First-principles data

Task: estimate the optB88-vdW result for L11 CuPt (R$\bar{3}$m, No. 166).
Answer: average DOS within approximately ±0.2 eV of the Fermi level 0.466 states/eV per atom and average Fermi velocity 6.934 10⁵ m/s

Q: What does DFT (PBEsol) give for Sn$_{3}$Rh$_{3}$Zr$_{3}$Li$_{2}$Na (Imm2, No. 44)?
A: The average high-frequency dielectric constant is 18.18 and the directionally averaged long-wavelength refractive index is 4.264.